boron nitride (BN) in F-43m, boron on the nitrogen site (BN), charge +3, spin 1/2, about C1 symmetry, nucleus: B with 2 N at 1.58 to 1.70 Å and 3 B at 1.67 to 1.87 Å, part of the defect and with the most spin by HSE (remark: this charge is never the stable one; in a test radical the isotropic part was over 25% off the all-electron value) -> isotropic ¹¹B hyperfine coupling a 29.3 MHz, axial ¹¹B hyperfine coupling b (A∥ = a + 2b) 33.3 MHz
aluminium nitride (AlN), vacancy–boron defect pair (VN–BAl), charge 0, spin 1/2, about Cs symmetry, nucleus: B with 3 N at 1.60 to 1.62 Å, part of the defect and with the most spin by PBEsol on HSE06 geometries -> isotropic ¹¹B hyperfine coupling a 169 MHz, axial ¹¹B hyperfine coupling b (A∥ = a + 2b) 27.0 MHz, quadrupole coupling eQVzz/h of ¹¹B -0.21 MHz, net spin on the atom (in its Voronoi cell) 0.457 electrons
hafnium(IV) silicate (HfSiO4) in I41/amd, fluorine–boron defect pair (FO–BSi), charge +1, spin 1/2, about Cs symmetry, nucleus: B with 3 O at 1.35 to 1.43 Å, part of the defect, 1.43 Å from the atom with the most spin by PBEsol on HSE06 geometries -> isotropic ¹¹B hyperfine coupling a -17.0 MHz, axial ¹¹B hyperfine coupling b (A∥ = a + 2b) 2.54 MHz, quadrupole coupling eQVzz/h of ¹¹B 3.04 MHz, net spin on the atom (in its Voronoi cell) -0.011 electrons
beta-trisilicon tetranitride, magnesium–boron defect pair (MgSi–BSi), charge -2, spin 1/2, about Cs symmetry, nucleus: B with 4 N at 1.56 to 1.63 Å, part of the defect, 1.56 Å from the atom with the most spin by HSE (remark: in a test radical the isotropic part was over 25% off the all-electron value) -> isotropic ¹¹B hyperfine coupling a -21.5 MHz, axial ¹¹B hyperfine coupling b (A∥ = a + 2b) 2.57 MHz